When tetragonal La4YSi2B8 [P4/mbm] is calculated with DFT (r2SCAN), the formation energy from the elements is -0.64 eV per atom.

We ran r²SCAN+rVV10 on Y12Sn4SiS28 [P1] and found that its formation energy from the elements is -1.76 eV per atom.

We ran DFT (r2SCAN) on triclinic Lu17PtAl6O36 [P1] and found that its formation energy from the elements is -3.54 eV per atom.

When MnIn17Al18P36 [Pm] is calculated with r²SCANh, the formation energy from the elements is -0.56 eV per atom.

We ran rev-vdW-DF2 on rhombohedral Bi2SiTe4 [R-3m] and found that its formation energy from the elements is -0.09 eV per atom.

We ran DFT (r2SCAN) on tetragonal Mn6AlSi [P4/mmm] and found that its formation energy from the elements is -0.23 eV per atom.

We ran r²SCAN+rVV10 on monoclinic CrTiTe4 [C2/m] and found that its formation energy from the elements is -0.59 eV per atom.

We ran r²SCAN+rVV10 on Nb3W [Fm-3m] and found that its formation energy from the elements is -0.02 eV per atom.